Computed values

Sc2Rh3Ga (space group P-3m1), (10-10) surface, 7.6 Å film by r2SCAN -> surface energy 2.01 J/m²
In3Al2NP4 (space group Cm, monoclinic), (010) face, slab thickness = 3.9 Å by r2SCAN -> surface energy 0.66 J/m²